Calculations on the reaction [C6H5N]H* + Ru(EtCp)2 → [C6H5N]Ru(EtCp)* + EtCpH (Ru(EtCp)2 = bis(ethylcyclopentadienyl)ruthenium) at a full inhibitor layer of aniline (bound by aniline + OH* → C6H6N* + H2O; 4.6 per nm²) on (-111) facet of monoclinic HfO2 bearing 2.3 terminal and 2.3 bridging hydroxyl (OH) groups per square nanometer (1.31 nm² supercell, gas pressure 10 Pa) with transition-state theory on HSE06-D3(BJ)//r2SCAN+rVV10 (remark: not checked against measurements; from a constrained structure, not a true saddle; with estimated vibrations) yield an Arrhenius activation energy referenced to the adsorbed state at 250 °C of 10.55 eV, a log10[k(250 °C)/s⁻¹] for the adsorbed precursor state reacting of -88.5 and a log10 of the reaction probability per surface collision at 250 °C of -101.5.
Calculations on MoCl5 adsorbed on a full inhibitor layer of 1-octanethiol (bound by OctSH → C8H17S* + ½ H2; 6.1 per nm²) on bare W(110) surface (1.48 nm² supercell, gas pressure 10 Pa) with transition-state theory on rev-vdW-DF2//r2SCAN+rVV10 (remark: not checked against measurements; the adsorbed precursor is ionized, so this holds only at about one per cell; with estimated vibrations) yield a lg θeq for molecular adsorption at 400 °C, with no reactions considered of -8.0.
Calculations on bis(N,N'-diisopropylacetamidinato)cobalt adsorbed on bare Cu(111) (1.48 nm² cell) with transition-state theory on rev-vdW-DF2//r2SCAN+rVV10 (remark: this method missed its lab check on desorption; a lower, reacted state exists; the adsorbed molecule has a nearly broken bond) yield an Arrhenius activation energy for molecular desorption (250 °C) of 1.55 eV, a log10 k_des (k_des in s⁻¹) for desorption of the intact molecule at 150 °C of 4.6, a log10 k_des (k_des in s⁻¹) for desorption of the intact molecule at 250 °C of 8.2, a log10 k_des (k_des in s⁻¹) for desorption of the intact molecule at 350 °C of 10.6 and a log10 k_des (k_des in s⁻¹) for desorption of the intact molecule at 450 °C of 12.3.
Calculations on TiBr4 adsorbed on a full inhibitor layer of (dimethylamino)trimethylsilane (bound by SiMe3(NMe2) + H* → SiC3H9* + C2H7N; 2.8 per nm²), less one molecule per cell, on OH-terminated amorphous SiO2 (4.1 OH nm⁻²) (1.45 nm² supercell, gas pressure 10 Pa) with transition-state theory on optB88-vdW//r2SCAN+rVV10 (remark: not checked against measurements; one patch of a glass that a learned potential made; the slab has a lower form; with estimated vibrations) yield a lg θeq for molecular adsorption at 400 °C, with no reactions considered of -8.6.
Calculations on the reaction O-H* + SiMe2Cl2 → O-SiMe2Cl* + HCl (SiMe2Cl2 = dichlorodimethylsilane) on OH-terminated amorphous Al2O3 (7.2 OH nm⁻²) (1.11 nm² of surface per supercell) with r2SCAN+rVV10 (remark: this method missed its lab check on barriers; a lower path may exist; an adduct forms first, over the path's highest saddle; one patch of a glass that a learned potential made; the slab has a lower form) yield a transition-state energy (relative to the separated reactants, after an earlier step) of -0.92 eV and a transition-state energy of an earlier step on adsorption (relative to the separated reactants) of -0.26 eV.
Calculations on H2 adsorbed on amorphous Ta2O5 with 4.7 OH/nm² after O-H* + Ru(cymene)(chd) → O-Ru(cymene)(chd·H)* (1.27 nm² of surface per supercell) with transition-state theory on ωB97M-V//r2SCAN+rVV10 (remark: not checked against measurements; one patch of a glass that a learned potential made; the slab has a lower form) yield an Arrhenius activation energy for molecular desorption (250 °C) of 0.06 eV, a log10 k_des (k_des in s⁻¹) for desorption of the intact molecule at 150 °C of 12.6, a log10 k_des (k_des in s⁻¹) for desorption of the intact molecule at 250 °C of 12.8, a log10 k_des (k_des in s⁻¹) for desorption of the intact molecule at 350 °C of 12.9 and a log10 k_des (k_des in s⁻¹) for desorption of the intact molecule at 450 °C of 12.9.
With r2SCAN+rVV10, we obtain for the reaction O-H* + Hf(NEtMe)4 → O-Hf(NEtMe)3* + HNEtMe (Hf(NEtMe)4 = tetrakis(ethylmethylamido)hafnium) on OH-terminated amorphous InGaZnO4 (6.9 OH nm⁻²) (2.33 nm² of surface per supercell) (remark: not checked against measurements; one patch of a glass that a learned potential made; other bonds change too; the slab has a lower form) an adsorbed-product state energy with respect to the isolated reactants of -3.31 eV, a reaction energy including product desorption, relative to the separated reactants of -2.23 eV and an energy cost of desorbing the volatile by-product of 1.08 eV.
With transition-state theory on r2SCAN+rVV10, we obtain for the reaction Al(iBu)3 → Al(iBu)2* + iBu* (Al(iBu)3 = triisobutylaluminium) at a full inhibitor layer of aniline (bound by aniline → C6H6N* + ½ H2; 1.9 per nm²) on bare Ru(0001) surface (1.57 nm² supercell, gas pressure 10 Pa) (remark: not checked against measurements; an unconfirmed saddle; the product can fall back, so it assumes a further step that takes 1 s; with estimated vibrations) a common logarithm of the net per-site reaction rate in s⁻¹ at 150 °C, competition from other reactions ignored of -9.5, a common logarithm of the net per-site reaction rate in s⁻¹ at 250 °C, competition from other reactions ignored of -7.7 and a common logarithm of the net per-site reaction rate in s⁻¹ at 350 °C, competition from other reactions ignored of -6.5.
With r2SCAN+rVV10, we obtain for the reaction HfCl4 → HfCl4 (which only trades Cl with the surface, and is left with no bond to it) on β-Si3N4(0001) terminated with 6.0 Cl/nm² and 6.0 NH/nm² (1.50 nm² of surface per supercell) (remark: this method missed its lab check on barriers) an energy barrier with respect to the adsorbed state of 1.67 eV and a transition-state energy referenced to the reactants at infinite separation of 1.33 eV.
With transition-state theory on HSE06-D3(BJ)//r2SCAN+rVV10, we obtain for the reaction Mo(PhEt)2 → Mo(PhEt)* + PhEt (Mo(PhEt)2 = bis(ethylbenzene)molybdenum) on Si(100)-(2×1), with one Cl on each dimer atom (1.18 nm² cell, gas at 10 Pa) (remark: r2SCAN+rVV10 missed its lab check on sticking probabilities; a lower path may exist; an electron probably moves on adsorption; from a constrained structure, not a true saddle; its electronic state is in doubt; with estimated vibrations) an Arrhenius activation energy referenced to the adsorbed state at 250 °C of 2.36 eV and a log10[k(250 °C)/s⁻¹] for the adsorbed precursor state reacting of -11.6.
Calculations on the reaction [C2H5S]* + Mo(CO)6 → [C2H5S]Mo(CO)5* + CO at a full inhibitor layer of diethyl sulfide (bound by Et2S → C2H5S* + C2H5*; 2.2 per nm²), less one molecule per cell, on TiN(100) (clean surface) (1.78 nm² supercell, gas pressure 10 Pa) with transition-state theory on rev-vdW-DF2//r2SCAN+rVV10 (remark: not checked against measurements; an unconfirmed saddle; with estimated vibrations) yield a common logarithm of the net per-site reaction rate in s⁻¹ at 150 °C, competition from other reactions ignored of -4.7, a common logarithm of the net per-site reaction rate in s⁻¹ at 250 °C, competition from other reactions ignored of -4.2 and a common logarithm of the net per-site reaction rate in s⁻¹ at 350 °C, competition from other reactions ignored of -3.8.
Calculations on the reaction Mo(NMe2)3* + H2 → MoH(NMe2)2* + HNMe2 on amorphous MoO3 with 4.1 OH per nm² (a model of molybdenum's native oxide), carrying the product of O-H* + Mo(NMe2)4 → O-Mo(NMe2)3* + HNMe2 (1.46 nm² of surface per supercell) with optB88-vdW//r2SCAN+rVV10 (remark: not checked against measurements; a spin crossing wasn't calculated; its electronic state is in doubt; one patch of a glass that a learned potential made; the precursor's own reaction is doubtful) yield a transition-state energy referenced to the reactants at infinite separation of 0.89 eV.
Calculations on the reaction O-H* + Hf(NMe2)4 → O-Hf(NMe2)3* + HNMe2 (Hf(NMe2)4 = tetrakis(dimethylamido)hafnium) at a full inhibitor layer of (dimethylamino)trimethylsilane (bound by SiMe3(NMe2) + H* → SiC3H9* + C2H7N; 3.3 per nm²), less one molecule per cell, on Si0.5Ge0.5(100):OH,H with OH on Si and H on Ge in each dimer, alternating sides along the row (1.22 nm² supercell, gas pressure 10 Pa) with transition-state theory on HSE06-D3(BJ)//r2SCAN+rVV10 (remark: not checked against measurements; from a constrained structure, not a true saddle; one random arrangement of the alloy; with estimated vibrations) yield an Arrhenius activation energy referenced to the adsorbed state at 250 °C of 0.28 eV, a log10[k(250 °C)/s⁻¹] for the adsorbed precursor state reacting of 6.0, a lg(k_rev/s⁻¹), T = 250 °C of 5.8 and a log10 of the reaction probability per surface collision at 250 °C of -6.0.
Calculations on the reaction MoF6 → MoF4* + F* + F* at a full inhibitor layer of aniline (bound by aniline → C6H6N* + ½ H2; 2.6 per nm²), less one molecule per cell, on bare Mo(110) surface (1.54 nm² of surface per supercell) with rev-vdW-DF2//r2SCAN+rVV10 (remark: not checked against measurements) yield an adsorbed-product state energy with respect to the isolated reactants of -3.64 eV.
Calculations on the reaction C2H3O2* + H2O → AcOH + OH* at a full inhibitor layer of acetic acid (bound by AcOH → C2H3O2* + H*; 3.2 per nm²) on clean TiSi2(001) with the C54 structure (1.57 nm² of surface per supercell) with optB88-vdW//r2SCAN+rVV10 (remark: r2SCAN+rVV10 missed its lab check on layers' densities and losses; the slab has a lower form) yield a transition-state energy referenced to the reactants at infinite separation of -0.15 eV, an adsorbed-product state energy with respect to the isolated reactants of -0.34 eV, a reaction energy including product desorption, relative to the separated reactants of 1.08 eV and an energy cost of desorbing the volatile by-product of 1.42 eV.
With transition-state theory on r2SCAN+rVV10, we obtain for the reaction C2H3O2* + H2O → AcOH + OH* at a full inhibitor layer of acetic acid (bound by AcOH → C2H3O2* + ½ H2; 6.8 per nm²) on bare Co(0001) surface (1.47 nm² supercell, gas pressure 10 Pa) (remark: this method missed its lab check on layers' densities and losses; an upper limit; from a constrained structure, not a true saddle; with estimated vibrations) an Arrhenius activation energy referenced to the adsorbed state at 250 °C of 0.67 eV, a log10(A / s⁻¹) for the reaction from the adsorbed state at 250 °C of 15.2, a log10[k(250 °C)/s⁻¹] for the adsorbed precursor state reacting of 8.7 and a log10 of the reaction probability per surface collision at 250 °C of -2.7.